vdW-DF2 predicts that a neutral missing Ir atom in Ti$_3$Ir$_2$Pd (#123) (24-atom host supercell) has a N(E) within ~0.4 eV of E$_F$ of 1.073 states/eV per atom.
r2SCAN+D3(BJ)-ATM+SOC gives a Nb substitutional on Ta (site 2 of 2) in HfTi$_2$TaN$_4$ (#156) (16.7% Nb-doped) a N(E) within ~0.4 eV of E$_F$ of 0.365 states/eV per atom.
LDA predicts that Fe$_3$CoSi$_4$ (#146) has a N(E) within ~0.4 eV of E$_F$ of 0.843 states/eV per atom, a spin polarization near the Fermi level of -3.33 % and a maximum local spin moment of 0.338 μ_B.
r2SCAN+SOC gives Pd$_2$InF$_8$ (#12) a N(E) within ~0.4 eV of E$_F$ of 0.226 states/eV per atom.
r2SCAN gives neutral antisite Ni on the Au sublattice in Mg$_2$NiAu$_4$ (#139) (28-atom host supercell) a N(E) within ~0.4 eV of E$_F$ of 0.342 states/eV per atom.
PBEsol predicts that a neutral native P interstitial in Ca$_4$GaP (#123) (24-atom host supercell) has a N(E) within ~0.4 eV of E$_F$ of 0.442 states/eV per atom.
MS-B86bl gives In substituting for Ge in Li2BaCd2Ge2 (R-3m) (1 in 8) a N(E) within ~0.4 eV of E$_F$ of 0.292 states/eV per atom.
HSE06 gives neutral antisite Ni on the Y sublattice in Y$_2$Ir$_3$NiAl$_4$ (#115) (30-atom host supercell) a N(E) within ~0.4 eV of E$_F$ of 0.383 states/eV per atom.
r2SCAN predicts that a Rh substitutional on Ir in CrIr$_3$ (#221) (substituted fraction x = 1/24) has a N(E) within ~0.4 eV of E$_F$ of 0.716 states/eV per atom, a spin polarization near the Fermi level of 31.98 %, a total spin magnetic moment of the cell of 11.64 μ_B and a maximum local spin moment of 2.463 μ_B.
LDA gives Ti4CSb2P (P-3m1) a N(E) within ~0.4 eV of E$_F$ of 0.637 states/eV per atom.
r2SCAN+SOC gives SrPdAs (#63) (remark: doubtful) a N(E) within ~0.4 eV of E$_F$ of 0.562 states/eV per atom.
PBEsol predicts that Sr$_2$CaLaNi$_8$ (#160) has a N(E) within ~0.4 eV of E$_F$ of 0.753 states/eV per atom and an alloy formation enthalpy from the R3m parent compounds Ca$_3$LaNi$_8$ and Sr$_3$LaNi$_8$ of 6.595 meV atom⁻¹.
r2SCAN+SOC gives Y2IrIn (P4/mmm) a N(E) within ~0.4 eV of E$_F$ of 0.522 states/eV per atom.
r2SCAN-L predicts that Mg$_8$Pt$_4$Pd$_2$ZnIn (#10) has a N(E) within ~0.4 eV of E$_F$ of 0.313 states/eV per atom.
rMS-RPBEl predicts that a neutral Ta-on-Al antisite (next to 8 Al, 1 Nb, 1 Ta and 2 W) in TaNbWAl9 (Fmm2) (36-atom cell) has a N(E) within ~0.4 eV of E$_F$ of 0.285 states/eV per atom.
HSEsol gives a Hf substitutional on Zr (14-fold site) in Zr$_5$Ga$_4$ (#193) (substituted fraction x = 1/20) a N(E) within ~0.4 eV of E$_F$ of 0.674 states/eV per atom.